First-principles data

## orthorhombic W3Nb(010) in Cmmm, d_slab = 4.5 Å
DFT-PBE results
remark: doubtful: it includes the strain energy of another functional's geometry
surface energy: 2.94 J/m²

## CoPt2Ni in Pmmm, (110) surface, 8.6 Å film
DFT-PBEsol results
surface energy: 2.03 J/m²

## xenotime YPO4(110), d_slab = 4.9 Å
DFT-r2SCAN results
surface energy: 1.05 J/m²

## hexagonal ZnPd3(0001) in P63/mmc, d_slab = 4.5 Å
DFT-PBE results
surface energy: 1.24 J/m²